DFT results

[r²SCAN+D3(BJ)] TaPtSSe3 (P3m1), As substituting for Se (site 3 of 3), 1 in 12: lattice parameter a = 3.553 Å, length of lattice vector c = 11.74 Å, avg. dopant–NN distance (3 neighbors) = 2.470 Å, ΔV/V (per-atom volumes) = -1.025 %
[HSE06] Ti3VO8 (P2/m, no. 10): lattice parameter a = 4.540 Å, lattice parameter b = 2.952 Å, length of lattice vector c = 9.083 Å
[r2SCAN] YSc3In2N6 (C2), Hg substituting for In (site 1 of 2), 16.7% Hg: lattice parameter a = 5.660 Å, lattice parameter b = 9.939 Å, length of lattice vector c = 5.609 Å, avg. dopant–NN distance (6 neighbors) = 2.425 Å, ΔV/V (per-atom volumes) = 0.579 %
[r2SCAN] YWN3 (Cmcm): lattice parameter a = 3.434 Å, lattice parameter b = 13.17 Å, length of lattice vector c = 6.029 Å
[PBEsol] Rh4NiAuGa2 (P4/mmm, no. 123): lattice parameter a = 4.001 Å, length of lattice vector c = 6.821 Å
[HSE06] ZnTe (P6422): lattice parameter a = 4.313 Å, length of lattice vector c = 9.730 Å, ρ = 6.133 g/cm3, nearest-neighbor distance averaged over all atoms = 2.698 Å, shortest interatomic contact = 2.698 Å [lab value: ZnTe (sphalerite, F-43m): density 5.668 g/cm³]
[r2SCAN] MnAl5 (P21/m, no. 11): lattice parameter a = 3.137 Å, lattice parameter b = 8.333 Å, length of lattice vector c = 6.953 Å
[r²SCAN+rVV10] Sn2PtSe6 (P-31m, no. 162), bromine atom occupying a selenium lattice site (BrSe), 1/18 substitution: lattice parameter a = 6.556 Å, length of lattice vector c = 6.100 Å, avg. dopant–NN distance (3 neighbors) = 2.873 Å, ΔV/V (per-atom volumes) = -0.030 %
[PBEsol] ScPtGaAl, (110) film, about 12 Å thick (on the ordered crystal's own axes): lattice parameter a = 5.281 Å, lattice parameter b = 6.631 Å, nearest-neighbor distance averaged over all atoms = 2.564 Å, separation of the outermost nuclei along the surface normal = 10.34 Å
[r2SCAN] TiAu2 (I4/mmm, no. 139), arsenic atom occupying a gold lattice site (AsAu), 1/18 substitution: lattice parameter a = 3.429 Å, length of lattice vector c = 8.647 Å, avg. dopant–NN distance (10 neighbors) = 2.808 Å, ΔV/V (per-atom volumes) = 0.443 %
[PBEsol] CoAl5 (P-3m1, no. 164): lattice parameter a = 2.802 Å, length of lattice vector c = 13.00 Å, ρ = 3.642 g/cm3, nearest-neighbor distance averaged over all atoms = 2.615 Å, shortest interatomic contact = 2.428 Å
[r2SCAN] Nb3Au2 (I4/mmm, no. 139), iridium atom occupying a gold lattice site (IrAu), Ir doping level: 25%: lattice parameter a = 3.379 Å, length of lattice vector c = 15.31 Å, avg. dopant–NN distance (14 neighbors) = 3.020 Å, ΔV/V (per-atom volumes) = -1.164 %
[r2SCAN] Sr3SiO5 (I4/mcm, no. 140), barium atom occupying a strontium lattice site (BaSr) (8-fold site), 1/12 substitution: lattice parameter a = 6.917 Å, length of lattice vector c = 10.85 Å, avg. dopant–NN distance (8 neighbors) = 2.727 Å, ΔV/V (per-atom volumes) = 1.803 %
[r2SCAN] Cs2MoOBr5 (I4mm, no. 107): lattice parameter a = 7.621 Å, length of lattice vector c = 10.76 Å
[HSE06] InAlAsSb (R3m, no. 160): lattice parameter a = 4.330 Å, length of lattice vector c = 42.63 Å, ρ = 4.871 g/cm3, nearest-neighbor distance averaged over all atoms = 2.632 Å, shortest interatomic contact = 2.594 Å
[r2SCAN] Y4CoGa3 (Pmm2): lattice parameter a = 4.137 Å, lattice parameter b = 4.162 Å, length of lattice vector c = 10.60 Å
[r2SCAN] VMo (Fd-3m): lattice parameter a = 6.128 Å, ρ = 8.480 g/cm3, nearest-neighbor distance averaged over all atoms = 2.653 Å, shortest interatomic contact = 2.653 Å
[r2SCAN] TiSiO4 (F-43m, no. 216): lattice parameter a = 7.893 Å
[r2SCAN] Sr2AgCu3As4 (P-4m2, no. 115): lattice parameter a = 4.352 Å, length of lattice vector c = 10.27 Å
[rVV10] 1T-VSe2: lattice parameter a = 3.415 Å, length of lattice vector c = 6.175 Å [lab value: a = 3.355, c = 6.134 Å (CdI2 type)]
[r2SCAN] 6H-BaRuO3, fluorine atom occupying an oxygen lattice site (FO) (site 1 of 2), 1/18 substitution: lattice parameter a = 5.724 Å, length of lattice vector c = 14.00 Å, avg. dopant–NN distance (2 neighbors) = 2.174 Å, ΔV/V (per-atom volumes) = 0.416 %
[r2SCAN] wolframite-type FeMoO4: lattice parameter a = 4.628 Å, lattice parameter b = 5.643 Å, length of lattice vector c = 4.913 Å, ρ = 5.586 g/cm3, nearest-neighbor distance averaged over all atoms = 1.879 Å, conventional unit-cell parameter β = 90.22 deg [lab value: FeMoO4 (β (MnMoO4 type, monoclinic), C2/m): density 4.368 g/cm³ (X-ray density)]
[r2SCAN] V2Mo2Al3 (R-3m, no. 166): lattice parameter a = 4.340 Å, length of lattice vector c = 18.61 Å
[r2SCAN] HgZn4Te5 (I-4m2): lattice parameter a = 4.383 Å, length of lattice vector c = 31.10 Å